Computed values

Q: What does r²SCAN+rVV10 on rescaled PBEsol geometries give for a (2 4 3) slab of cobalt (Fm3̄m, no. 225) (unreconstructed (111) vicinal) (remark: not checked against measurements)?
A: The electron work function is 4.74 eV.
Measurements on Co (fcc, Fm-3m) find a work function of 5 eV.